crystal, case, theory, remark, "ETS(covered) − ETS(clean), both relative to the gas phase [eV]"
the reaction SiH3Cl* → SiH2Cl* + H* on Ni/Si-terminated NiSi(111) precovered with 6.9 Cl per nm², 1.16 nm² cell, RPBE//rev-vdW-DF2, the clean surface's value is doubtful; it binds differently on the clean surface, 0.93
H loss from adsorbed CH3CH2I to give CH3CHI* and H* on Rh(111) after preadsorption of 1.9 C5H5 per nm², cell cross-section 1.57 nm^2, r2SCAN+rVV10//rev-vdW-DF2, "the same calculation in rev-vdW-DF2 missed its lab check on clean surfaces' barriers; only an estimate, as no saddle converged; the slab's lower magnetic state isn't used; a reactant or product has no intact minimum; the clean surface's cell may differ in width; the clean surface's value is doubtful; further bonds break past the saddle", 0.25
reaction Ir(C2H4)2(acac)* → Ir(C2H4)(acac)* + C2H4* on Ir(211) precovered with 1.6 acac per nm², "1.82 nm² cell, acac: acetylacetonate", r2SCAN+rVV10//rev-vdW-DF2, "the same calculation in rev-vdW-DF2 missed its lab check on clean surfaces' barriers; the layer has a lower arrangement that the search missed; the barrier may be too high, as the path starts above the reactants' lowest state; the layer rearranges into a higher form than its reference, and a lower one may exist; the search may have missed a lower arrangement of the layer; DFT didn't follow the whole path; the clean surface's value is doubtful", 1.55
elementary step BH3* ⟶ BH2* + H* on a Ru(0001) surface precovered with hexafluoroacetylacetonate at 1.3 nm⁻², "1.59 nm² cell, hfac: hexafluoroacetylacetonate", RPBE//rev-vdW-DF2, the clean surface's cell may differ in width, -0.02
reaction H2* + F* → HF* + H* on Al/Rh-terminated RhAl(110) precovered with 9.9 F per nm², cell cross-section 1.01 nm^2, optB88-vdW//rev-vdW-DF2, "the same calculation in rev-vdW-DF2 missed its lab check on clean surfaces' barriers; the layer has a lower arrangement that the search missed; the barrier may be too high, as the path starts above the reactants' lowest state; the surface itself rearranges; the search may have missed a lower arrangement of the layer; may include a further rebuilding of the surface; only an estimate, as no saddle converged; the clean surface's value is doubtful; it binds differently on the clean surface", 0.21
"transfer of one bromine atom from ScBr3* to the surface, leaving ScBr2*, on Al3Sc(111) (Al/Sc-terminated, 8.6 preadsorbed CH3/nm²)", cell cross-section 1.16 nm^2, optB88-vdW//rev-vdW-DF2, "the same calculation in rev-vdW-DF2 missed its lab check on clean surfaces' barriers; the barrier may be too high, as the path starts above the reactants' lowest state; the saddle has no imaginary mode on a rigid slab; it binds differently on the clean surface", 2.66
the reaction Si2H6* → SiH3SiH2* + H* on Si-terminated IrSi(011) (axes b < a < c) precovered with 7.6 Si per nm², 1.57 nm² cell, RPBE//rev-vdW-DF2, it binds differently on the clean surface, -0.14
the reaction SiH2I2* → SiH2I* + I* on Si-terminated tetragonal WSi2(112) precovered with 4.0 N(CH3)2 per nm², 1.24 nm² cell, RPBE//rev-vdW-DF2, "the barrier may be too high, as the path starts above the reactants' lowest state; the saddle has no imaginary mode on a rigid slab; the layer rearranges into a higher form than its reference, and a lower one may exist; it binds differently on the clean surface", 1.92